tetragonal MgCuAs (P4/nmm), for T = 300 K by DFT (r2SCAN) -> frequency at 50% cumulative lattice thermal conductivity 43 1/cm, frequency at 90% cumulative lattice thermal conductivity 185 1/cm
tetragonal Ba3SrF8 (I4/mmm), for T = 300 K by DFT (r2SCAN) -> frequency at 50% cumulative lattice thermal conductivity 45 1/cm, frequency at 90% cumulative lattice thermal conductivity 120 1/cm
Nb2Te3 (C2/m), at 300 K by r²SCAN+rVV10 -> frequency at 50% cumulative lattice thermal conductivity 39 1/cm, frequency at 90% cumulative lattice thermal conductivity 99 1/cm
monoclinic Ba4Mg(CN2)4F2 (P21/c), for T = 300 K by DFT (r2SCAN) -> frequency at 50% cumulative lattice thermal conductivity 39 1/cm, frequency at 90% cumulative lattice thermal conductivity 115 1/cm
orthorhombic Ca2BN2Cl (Pnma), for T = 600 K by DFT (r2SCAN) -> frequency at 50% cumulative lattice thermal conductivity 78 1/cm, frequency at 90% cumulative lattice thermal conductivity 206 1/cm
hexagonal Na6WP4 (P63mc), for T = 300 K by DFT (r2SCAN) -> frequency at 50% cumulative lattice thermal conductivity 38 1/cm, frequency at 90% cumulative lattice thermal conductivity 96 1/cm
rhombohedral Ga7Te10 (R32), for T = 300 K by r²SCAN+rVV10 -> frequency at 50% cumulative lattice thermal conductivity 16 1/cm, frequency at 90% cumulative lattice thermal conductivity 51 1/cm
BaSrMnS3 (Pnma), at 300 K by r²SCAN+rVV10 -> frequency at 50% cumulative lattice thermal conductivity 48 1/cm, frequency at 90% cumulative lattice thermal conductivity 116 1/cm
NiGaCr4S8 (F-43m), at 300 K by DFT (r2SCAN) -> frequency at 50% cumulative lattice thermal conductivity 64 1/cm, frequency at 90% cumulative lattice thermal conductivity 153 1/cm
rhombohedral NiHfF6 (R-3), for T = 300 K by r²SCAN+U -> frequency at 50% cumulative lattice thermal conductivity 60 1/cm, frequency at 90% cumulative lattice thermal conductivity 174 1/cm
orthorhombic SrCaAl4O8 (Imm2), for T = 300 K by DFT (r2SCAN) -> frequency at 50% cumulative lattice thermal conductivity 70 1/cm, frequency at 90% cumulative lattice thermal conductivity 428 1/cm
monoclinic Cs2RbPaSe4 (P2/m), for T = 300 K by r²SCAN+rVV10 -> frequency at 50% cumulative lattice thermal conductivity 55 1/cm, frequency at 90% cumulative lattice thermal conductivity 147 1/cm
orthorhombic MnScInS4 (Imma), for T = 300 K by DFT (r2SCAN) -> frequency at 50% cumulative lattice thermal conductivity 37 1/cm, frequency at 90% cumulative lattice thermal conductivity 112 1/cm
monoclinic Sr2ZnSbN (P21/m), for T = 600 K by r²SCAN+rVV10 -> frequency at 50% cumulative lattice thermal conductivity 49 1/cm, frequency at 90% cumulative lattice thermal conductivity 103 1/cm
marcasite-type RuN2, for T = 300 K by DFT (r2SCAN) -> frequency at 50% cumulative lattice thermal conductivity 123 1/cm, frequency at 90% cumulative lattice thermal conductivity 219 1/cm
rhombohedral Y6RuO12 (R-3), for T = 300 K by DFT (r2SCAN) -> frequency at 50% cumulative lattice thermal conductivity 59 1/cm, frequency at 90% cumulative lattice thermal conductivity 180 1/cm
monoclinic Ca3Al2As4 (C2/c), for T = 600 K by DFT (r2SCAN) -> frequency at 50% cumulative lattice thermal conductivity 48 1/cm, frequency at 90% cumulative lattice thermal conductivity 168 1/cm
Ca8P5Cl (I-4), at 300 K by DFT (r2SCAN) -> frequency at 50% cumulative lattice thermal conductivity 59 1/cm, frequency at 90% cumulative lattice thermal conductivity 219 1/cm
Na2YbGeO4 (I-42m), at 600 K by DFT (r2SCAN) -> frequency at 50% cumulative lattice thermal conductivity 51 1/cm, frequency at 90% cumulative lattice thermal conductivity 163 1/cm
hexagonal Ca6Sn2Ge (P-62m), for T = 300 K by DFT (r2SCAN) -> frequency at 50% cumulative lattice thermal conductivity 43 1/cm, frequency at 90% cumulative lattice thermal conductivity 116 1/cm
monoclinic Ba2SiO2S2 (P21/m), for T = 300 K by DFT (r2SCAN) -> frequency at 50% cumulative lattice thermal conductivity 39 1/cm, frequency at 90% cumulative lattice thermal conductivity 114 1/cm
orthorhombic NiFeTa4O12 (Cmmm), for T = 600 K by r²SCAN+U -> frequency at 50% cumulative lattice thermal conductivity 74 1/cm, frequency at 90% cumulative lattice thermal conductivity 291 1/cm
orthorhombic AlAsTe (Pca21), for T = 300 K by DFT (r2SCAN) -> frequency at 50% cumulative lattice thermal conductivity 64 1/cm, frequency at 90% cumulative lattice thermal conductivity 100 1/cm
LSO (Lu2SiO5), for T = 600 K by DFT (r2SCAN) -> frequency at 50% cumulative lattice thermal conductivity 48 1/cm, frequency at 90% cumulative lattice thermal conductivity 195 1/cm